We ran HSE06 (relaxed in HSE06) on a-InGaZnO4 with interstitial F (site occupied as fluoride at defect charge -1, F lying 2.11 Å from one Zn and 2.25 and 2.26 Å from two In cations, electron chemical potential at the CBM, ½F2 reference state) (remark: a learned potential made the glass; not checked against measurements; one site in one model) and found that its charged-state formation energy (q = -1) is -2.94 eV.
We ran optB88-vdW//rev-vdW-DF2 on MoF2 on the (110) surface of molybdenum (remark: the same calculation in rev-vdW-DF2 missed its lab check) and found that its formation energy relative to Mo(s), HF(g) and H2(g) is -2.18 eV.
We ran r2SCAN+rVV10//rev-vdW-DF2 on CH2C(O)CHC(CH)O on the (0001) surface of ruthenium (remark: the same calculation in rev-vdW-DF2 missed its lab check) and found that its formation energy relative to CH4(g), H2O(g) and H2(g) is 5.15 eV.
When CCCCC on the (111) surface of rhodium is calculated with RPBE//rev-vdW-DF2 (remark: the same calculation in rev-vdW-DF2 missed its lab check), the formation energy (reference species: CH4(g), H2(g)) is 10.15 eV.
We ran r2SCAN+rVV10//rev-vdW-DF2 on CHCCH on the (111) surface of iridium (remark: the same calculation in rev-vdW-DF2 missed its lab check) and found that its formation energy (reference species: CH4(g), H2(g)) is 3.23 eV.